low-density amorphous structure of InGaZnO4 at 5.24 grams per cubic centimetre, O atom (bonded to 3 In at 2.03 to 2.09 Å), melt-quench model no. 6, without defects by LAK on r2SCAN geometries (remark: such values missed their lab check; a learned potential made the glass) → quadrupole coupling C_Q of ¹⁷O 5.18 MHz